A Zn atom (bonded to 4 O; 3.79 Å from the defect) at an O vacancy (charge 0; the missing O was bonded to 4 Zn; nearest metals Zn at 1.6 Å, Zn at 1.7 Å, Zn at 1.7 Å, Zn at 2.0 Å and Zn at 3.1 Å) in a-Ga-Zn-O (cation ratio Ga:Zn = 1:5) was studied in DFT (r2SCAN) (remark: not checked against measurements; a learned potential made the glass; with the core hole its sign may differ), where its initial-state Zn 1s binding energy relative to the average for zinc in the defect-free film equals 0.22 eV and its initial-state contribution to the Zn 1s binding energy shift, referenced to the same atom with no defect present equals 0.05 eV.